First-principles data

We ran DFT (r2SCAN) on ordered Cd0.5Zn0.5S0.25Se0.75 (P3m1) and found that its lowest optical phonon at the zone centre (negative if imaginary) is 29.41 cm⁻¹. In experiments on UH2O4 (β, Pbca), the refractive index is 1.745 (at 589 nm, middle principal value). When α-UH2O4 is calculated with DFT (r2SCAN), the lowest optical phonon at the zone centre (negative if imaginary) is 54.32 cm⁻¹, the mean electronic relative permittivity is 3.828 and the long-wavelength refractive index (mean over directions) is 1.956. We ran CHGNet 0.3.0+D3(BJ) (machine-learned potential) on GePBr (P63mc) (under 2 GPa) and found that its lowest optical phonon at the zone centre (negative if imaginary) is 18.43 cm⁻¹. When TiNi3 (Pmmn) is calculated with hybrid DFT (HSE06), the lowest optical phonon at the zone centre (negative if imaginary) is 133.6 cm⁻¹. When MoCo4Pt (F-43m) is calculated with DFT (PBEsol), the lowest optical phonon at the zone centre (negative if imaginary) is 83.74 cm⁻¹. We ran PET-OMat-S (machine-learned potential) on ordered In0.5Al0.5P0.25Sb0.75 (P-4m2) and found that its lowest optical phonon at the zone centre (negative if imaginary) is 44.90 cm⁻¹. We ran r²SCAN+D3(BJ) on C28H16N2 (C2/c) (under 6 GPa) and found that its lowest optical phonon at the zone centre (negative if imaginary) is -36.30 cm⁻¹. When AgAu4Sn (F-43m) is calculated with DFT-LDA, the lowest optical phonon at the zone centre (negative if imaginary) is -64.23 cm⁻¹.